Relaxed structures from a DFT study of the gas-phase silylation IrCl(CO)3 + SiHCl3 → Ir(SiCl3)(CO)3 + HCl

They can include metastable forms and fragments. Learned potentials proposed many of the starting structures.

An intermediate (3 C, 4 Cl, 1 H, 1 Ir, 3 O and 1 Si atoms, singlet), relaxed in ωB97X-D3(BJ):
13
pbc="F F F"
Ir -0.083 0.549 0.412
C 0.275 -0.819 1.851
O 0.475 -1.576 2.662
C 1.77 1.118 0.205
O 2.819 1.511 0.077
C -2.02 0.335 0.403
O -3.146 0.276 0.39
Cl -0.339 2.265 2.114
Cl -1.541 -0.936 -2.604
Si 0.108 -0.934 -1.384
H -0.368 1.642 -0.735
Cl 0.342 -2.889 -0.786
Cl 1.708 -0.541 -2.606
